{"compound": "LaZn4Si3", "space_group": "P4/mmm", "method": "r2SCAN meta-GGA", "remark": "metallic, and in good metals electrons carry most of the heat", "K/μ": 1.72, "speed of longitudinal sound waves [km s⁻¹]": 5.23, "shear-wave speed c_s [km s⁻¹]": 3.00, "mean sound speed [km s⁻¹]": 3.33, "Debye temperature T_D [K]": 379, "lower limit of lattice thermal conductivity [W/mK]": 0.91}
{"compound": "Cr4Fe", "space_group": "C2/m", "method": "r2SCAN meta-GGA", "remark": "metallic, and in good metals electrons carry most of the heat", "K/μ": 1.10, "speed of longitudinal sound waves [km s⁻¹]": 6.37, "shear-wave speed c_s [km s⁻¹]": 4.09, "mean sound speed [km s⁻¹]": 4.49, "Debye temperature T_D [K]": 577, "lower limit of lattice thermal conductivity [W/mK]": 1.5}
{"compound": "Ca5Sb3", "space_group": "P63/mcm", "method": "r2SCAN+rVV10", "remark": "metallic, and in good metals electrons carry most of the heat", "K/μ": 1.40, "speed of longitudinal sound waves [km s⁻¹]": 4.54, "shear-wave speed c_s [km s⁻¹]": 2.74, "mean sound speed [km s⁻¹]": 3.03, "Debye temperature T_D [K]": 289, "lower limit of lattice thermal conductivity [W/mK]": 0.57}
{"compound": "Rb2PdBrCl3", "space_group": "Amm2", "method": "r2SCAN+rVV10", "K/μ": 1.66, "speed of longitudinal sound waves [km s⁻¹]": 2.80, "shear-wave speed c_s [km s⁻¹]": 1.62, "mean sound speed [km s⁻¹]": 1.80, "Debye temperature T_D [K]": 168, "lower limit of lattice thermal conductivity [W/mK]": 0.33}
{"compound": "Ag12ZnSn3", "space_group": "P4/mmm", "method": "r2SCAN meta-GGA", "remark": "metallic, and in good metals electrons carry most of the heat", "K/μ": 4.29, "speed of longitudinal sound waves [km s⁻¹]": 3.50, "shear-wave speed c_s [km s⁻¹]": 1.48, "mean sound speed [km s⁻¹]": 1.67, "Debye temperature T_D [K]": 189, "lower limit of lattice thermal conductivity [W/mK]": 0.52}
{"compound": "PbB5O7F3", "space_group": "Cmc21", "method": "r2SCAN meta-GGA", "K/μ": 1.34, "speed of longitudinal sound waves [km s⁻¹]": 4.34, "shear-wave speed c_s [km s⁻¹]": 2.66, "mean sound speed [km s⁻¹]": 2.93, "Debye temperature T_D [K]": 391, "lower limit of lattice thermal conductivity [W/mK]": 1.1}
{"compound": "Ba3Ir4Zn4", "space_group": "I-43m", "method": "r2SCAN meta-GGA", "remark": "metallic, and in good metals electrons carry most of the heat", "K/μ": 1.99, "speed of longitudinal sound waves [km s⁻¹]": 3.76, "shear-wave speed c_s [km s⁻¹]": 2.06, "mean sound speed [km s⁻¹]": 2.30, "Debye temperature T_D [K]": 243, "lower limit of lattice thermal conductivity [W/mK]": 0.55}
{"compound": "Y4PtCu3", "space_group": "Pmm2", "method": "r2SCAN meta-GGA", "remark": "metallic, and in good metals electrons carry most of the heat", "K/μ": 3.44, "speed of longitudinal sound waves [km s⁻¹]": 3.94, "shear-wave speed c_s [km s⁻¹]": 1.80, "mean sound speed [km s⁻¹]": 2.03, "Debye temperature T_D [K]": 217, "lower limit of lattice thermal conductivity [W/mK]": 0.54}
{"compound": "Sr2ZrVO6", "space_group": "P21/c", "method": "r2SCAN+U", "K/μ": 2.13, "speed of longitudinal sound waves [km s⁻¹]": 7.18, "shear-wave speed c_s [km s⁻¹]": 3.85, "mean sound speed [km s⁻¹]": 4.30, "Debye temperature T_D [K]": 549, "lower limit of lattice thermal conductivity [W/mK]": 1.5}
{"compound": "PtAg5Au4", "space_group": "P4/mmm", "method": "r2SCAN meta-GGA", "remark": "metallic, and in good metals electrons carry most of the heat", "K/μ": 4.27, "speed of longitudinal sound waves [km s⁻¹]": 3.47, "shear-wave speed c_s [km s⁻¹]": 1.47, "mean sound speed [km s⁻¹]": 1.66, "Debye temperature T_D [K]": 192, "lower limit of lattice thermal conductivity [W/mK]": 0.54}
{"compound": "C3H10Br3NSn", "space_group": "P21", "method": "r2SCAN+rVV10", "K/μ": 2.08, "speed of longitudinal sound waves [km s⁻¹]": 2.49, "shear-wave speed c_s [km s⁻¹]": 1.35, "mean sound speed [km s⁻¹]": 1.51, "Debye temperature T_D [K]": 188, "lower limit of lattice thermal conductivity [W/mK]": 0.51}
{"compound": "BaMg2Bi2", "space_group": "I4/mmm", "method": "r2SCAN+rVV10", "K/μ": 2.07, "speed of longitudinal sound waves [km s⁻¹]": 3.06, "shear-wave speed c_s [km s⁻¹]": 1.66, "mean sound speed [km s⁻¹]": 1.85, "Debye temperature T_D [K]": 174, "lower limit of lattice thermal conductivity [W/mK]": 0.35}
{"compound": "CaGa2As2", "space_group": "P63/mmc", "method": "r2SCAN meta-GGA", "K/μ": 1.37, "speed of longitudinal sound waves [km s⁻¹]": 5.07, "shear-wave speed c_s [km s⁻¹]": 3.08, "mean sound speed [km s⁻¹]": 3.41, "Debye temperature T_D [K]": 357, "lower limit of lattice thermal conductivity [W/mK]": 0.78}
{"compound": "Ti2TaSe6", "space_group": "P-31m", "method": "r2SCAN+rVV10", "remark": "metallic, and in good metals electrons carry most of the heat", "K/μ": 1.42, "speed of longitudinal sound waves [km s⁻¹]": 3.51, "shear-wave speed c_s [km s⁻¹]": 2.12, "mean sound speed [km s⁻¹]": 2.34, "Debye temperature T_D [K]": 248, "lower limit of lattice thermal conductivity [W/mK]": 0.55}
{"compound": "Cu2TiSe3", "space_group": "C2/m", "method": "r2SCAN meta-GGA", "K/μ": 1.91, "speed of longitudinal sound waves [km s⁻¹]": 4.02, "shear-wave speed c_s [km s⁻¹]": 2.23, "mean sound speed [km s⁻¹]": 2.48, "Debye temperature T_D [K]": 274, "lower limit of lattice thermal conductivity [W/mK]": 0.65}
{"compound": "Sc2Mg3", "space_group": "P4/mmm", "method": "r2SCAN meta-GGA", "remark": "metallic, and in good metals electrons carry most of the heat", "K/μ": 1.66, "speed of longitudinal sound waves [km s⁻¹]": 6.14, "shear-wave speed c_s [km s⁻¹]": 3.55, "mean sound speed [km s⁻¹]": 3.94, "Debye temperature T_D [K]": 412, "lower limit of lattice thermal conductivity [W/mK]": 0.91}
{"compound": "Co4RhS8", "space_group": "C2/m", "method": "r2SCAN meta-GGA", "remark": "metallic, and in good metals electrons carry most of the heat", "K/μ": 1.92, "speed of longitudinal sound waves [km s⁻¹]": 5.60, "shear-wave speed c_s [km s⁻¹]": 3.10, "mean sound speed [km s⁻¹]": 3.46, "Debye temperature T_D [K]": 413, "lower limit of lattice thermal conductivity [W/mK]": 1.1}
{"compound": "TbRuB2", "space_group": "Pnma", "method": "r2SCAN meta-GGA", "remark": "metallic, and in good metals electrons carry most of the heat", "K/μ": 1.71, "speed of longitudinal sound waves [km s⁻¹]": 6.05, "shear-wave speed c_s [km s⁻¹]": 3.47, "mean sound speed [km s⁻¹]": 3.86, "Debye temperature T_D [K]": 495, "lower limit of lattice thermal conductivity [W/mK]": 1.3}
{"compound": "TlCu2O2(SeO4)2", "space_group": "C2/m", "method": "r2SCAN meta-GGA", "remark": "metallic, and in good metals electrons carry most of the heat", "K/μ": 1.54, "speed of longitudinal sound waves [km s⁻¹]": 3.04, "shear-wave speed c_s [km s⁻¹]": 1.79, "mean sound speed [km s⁻¹]": 1.98, "Debye temperature T_D [K]": 240, "lower limit of lattice thermal conductivity [W/mK]": 0.61}
{"compound": "Bi3Te2S", "space_group": "P-3m1", "method": "r2SCAN+rVV10", "K/μ": 1.76, "speed of longitudinal sound waves [km s⁻¹]": 2.71, "shear-wave speed c_s [km s⁻¹]": 1.54, "mean sound speed [km s⁻¹]": 1.71, "Debye temperature T_D [K]": 160, "lower limit of lattice thermal conductivity [W/mK]": 0.32}
{"compound": "SrRhSi", "space_group": "P213", "method": "r2SCAN meta-GGA", "remark": "metallic, and in good metals electrons carry most of the heat", "K/μ": 7.00, "speed of longitudinal sound waves [km s⁻¹]": 4.25, "shear-wave speed c_s [km s⁻¹]": 1.47, "mean sound speed [km s⁻¹]": 1.67, "Debye temperature T_D [K]": 176, "lower limit of lattice thermal conductivity [W/mK]": 0.50}
{"compound": "Sc2GaSn", "space_group": "P21/m", "method": "r2SCAN meta-GGA", "remark": "metallic, and in good metals electrons carry most of the heat", "K/μ": 1.67, "speed of longitudinal sound waves [km s⁻¹]": 5.21, "shear-wave speed c_s [km s⁻¹]": 3.01, "mean sound speed [km s⁻¹]": 3.34, "Debye temperature T_D [K]": 355, "lower limit of lattice thermal conductivity [W/mK]": 0.80}
{"compound": "Ti5Fe4Sb4", "space_group": "R3m", "method": "r2SCAN meta-GGA", "remark": "metallic, and in good metals electrons carry most of the heat", "K/μ": 1.66, "speed of longitudinal sound waves [km s⁻¹]": 5.13, "shear-wave speed c_s [km s⁻¹]": 2.96, "mean sound speed [km s⁻¹]": 3.29, "Debye temperature T_D [K]": 382, "lower limit of lattice thermal conductivity [W/mK]": 0.93}
{"compound": "MnV(P2O7)2", "space_group": "P1", "method": "r2SCAN+U", "K/μ": 1.49, "speed of longitudinal sound waves [km s⁻¹]": 6.16, "shear-wave speed c_s [km s⁻¹]": 3.67, "mean sound speed [km s⁻¹]": 4.06, "Debye temperature T_D [K]": 518, "lower limit of lattice thermal conductivity [W/mK]": 1.4}